DFT results

Task: estimate the rSCAN result for Ti<sub>2</sub>TaNbV<sub>2</sub>N<sub>6</sub> [C2] (remark: doubtful: it includes the strain energy of another functional's geometry).
Answer: mixing enthalpy with respect to Imm2 TiNbVN<sub>3</sub> and Imm2 TiTaVN<sub>3</sub> -3.585 meV/atom